First-principles data

A Ga atom (bonded to 4 O; 2.35 Å from the defect) at interstitial H (charge +1; as a hydroxyl; nearest metals Ga at 2.3 Å, Ga at 2.6 Å, In at 2.7 Å, Ga at 2.9 Å and Ga at 3.1 Å) in low-density a-InGaZnO4 model with ρ = 4.75 g·cm⁻³ was studied in r²SCAN (remark: such values missed their lab check; a learned potential made the glass; includes a lasting rearrangement of the glass), where its C_Q(⁷¹Ga) equals 16.1 MHz and its η_Q equals 0.47.
A Ga atom (bonded to 4 O; 3.51 Å from the defect) at interstitial H (charge -1; as H on metal; nearest metals Zn at 1.7 Å, Zn at 1.7 Å, Zn at 2.6 Å, Ga at 2.6 Å and Zn at 3.4 Å) in amorphous Ga-Zn oxide (Ga:Zn = 1:2) was studied in r²SCAN (remark: such values missed their lab check; a learned potential made the glass; usually not the lowest form at this charge), where its C_Q(⁷¹Ga) equals -12.6 MHz and its η_Q equals 0.50.
Within LAK on r2SCAN geometries, a Ga atom (neighbours O at 1.89, 1.91, 2.02, 2.03, 2.10 and 2.23 Å; nearest metal Ga at 2.99 Å; 2.65 Å from the defect) at interstitial H (charge +1; as a hydroxyl; nearest metals Ga at 2.5 Å, Ga at 2.6 Å, Ga at 2.6 Å, In at 2.8 Å and In at 2.9 Å) in amorphous oxide of In and Ga in the atomic ratio 2:1 (remark: such values missed their lab check; a learned potential made the glass) is found to have a C_Q(⁷¹Ga) of -25.7 MHz and a η_Q of 0.76.
A Ga atom (bonded to 4 O; 3.99 Å from the defect) at an O vacancy holding one H (charge +1; as H on metal; the missing O was bonded to 1 In and 2 Ga; nearest metals Ga at 1.8 Å, In at 2.2 Å, Ga at 2.3 Å, Ga at 3.4 Å and Ga at 3.7 Å) in amorphous In-Ga oxide (In:Ga = 1:5) was studied in LAK on r2SCAN geometries (remark: such values missed their lab check; a learned potential made the glass), where its C_Q(⁷¹Ga) equals 22.3 MHz.
Within r2SCAN with semicore states, a Ga atom (bonded to 4 O at 1.77 to 2.00 Å) in Ga2O3 in the amorphous state (quenched structure 1, no defects) (remark: such values missed their lab check; a learned potential made the glass; the sign means little, as η is near 1) is found to have a C_Q(⁷¹Ga) of 32.8 MHz.
A Ga atom (bonded to 4 O; 2.74 Å from the defect) at an O vacancy holding two H (charge +2; as one H on metal and a hydroxyl; the missing O was bonded to 1 In and 2 Ga; nearest metals Ga at 1.6 Å, In at 2.1 Å, Ga at 2.7 Å, Ga at 3.0 Å and In at 3.2 Å) in amorphous In-Ga oxide (In:Ga = 1:1) was studied in r²SCAN (remark: such values missed their lab check; a learned potential made the glass), where its C_Q(⁷¹Ga) equals -24.8 MHz and its η_Q equals 0.73.
A Ga atom (bonded to 4 O; 2.99 Å from the defect) at interstitial H (charge -1; as H on metal; nearest metals Zn at 1.7 Å, Zn at 1.7 Å, In at 2.8 Å, Ga at 3.0 Å and Zn at 3.4 Å) in amorphous In-Ga-Zn oxide (In:Ga:Zn = 1:1:4) was studied in HSE06 on r2SCAN geometries (remark: such values missed their lab check; a learned potential made the glass; usually not the lowest form at this charge; the sign means little, as η is near 1), where its C_Q(⁷¹Ga) equals -6.4 MHz.
Within LAK on r2SCAN geometries, a Ga atom (bonded to 4 O at 1.85 to 1.93 Å) in amorphous oxide of In and Ga in the atomic ratio 1:2 (quenched structure 2, no defects) (remark: such values missed their lab check; a learned potential made the glass) is found to have a C_Q(⁷¹Ga) of 15.2 MHz.
A Ga atom (bonded to 4 O; 3.51 Å from the defect) at interstitial H (charge +1; as a hydroxyl; nearest metals Ga at 2.3 Å, Zn at 2.4 Å, Ga at 3.3 Å, Zn at 3.3 Å and Zn at 3.4 Å) in amorphous phase of In-Ga-Zn-O with 1:3:2 cation stoichiometry was studied in HSE06 on r2SCAN geometries (remark: such values missed their lab check; a learned potential made the glass), where its C_Q(⁷¹Ga) equals 17.2 MHz.
Within HSE06 on r2SCAN geometries, a Ga atom (bonded to 5 O at 1.89 to 2.14 Å) in amorphous phase of In-Ga-Zn-O with 4:2:3 cation stoichiometry (quenched structure 1, no defects) (remark: such values missed their lab check; a learned potential made the glass) is found to have a C_Q(⁷¹Ga) of 4.7 MHz.
Within r²SCAN, a Ga atom (bonded to 4 O at 1.81 to 1.90 Å) (the higher in coupling of 2 such) in amorphous phase of In-Ga-Zn-O with 2:2:1 cation stoichiometry (quenched structure 1, no defects) (remark: such values missed their lab check; a learned potential made the glass) is found to have a C_Q(⁷¹Ga) of 16.7 MHz and a η_Q of 0.55.
A Ga atom (bonded to 4 O; 3.74 Å from the defect) at interstitial H (charge +1; as a hydroxyl; nearest metals Zn at 2.4 Å, Zn at 2.6 Å, Zn at 2.9 Å, In at 2.9 Å and In at 3.4 Å) in amorphous In-Ga-Zn oxide (In:Ga:Zn = 1:1:2) was studied in HSE06 on r2SCAN geometries (remark: such values missed their lab check; a learned potential made the glass), where its C_Q(⁷¹Ga) equals -12.6 MHz.
A Ga atom (bonded to 5 O; to 4 O without the defect; 2.67 Å from the defect) at interstitial H (charge +1; as a hydroxyl; nearest metals Zn at 2.2 Å, Zn at 2.4 Å, Zn at 2.5 Å, Ga at 2.7 Å and Zn at 2.9 Å) in amorphous Ga-Zn oxide (Ga:Zn = 2:1) was studied in HSE06 on r2SCAN geometries (remark: such values missed their lab check; a learned potential made the glass), where its C_Q(⁷¹Ga) equals 14.8 MHz.